Crystal  Symmetry  System  Theory  net cell magnetic moment change ΔM for one added F atom [Bohr magnetons]
Hf5ZrN5  C2/m  interstitial F atom  r²SCAN  0.00
Mo3Zn2N  P4132  interstitial F atom  revTPSS  0.00
Zr3NbC4  R-3m  interstitial F atom  r²SCAN  0.00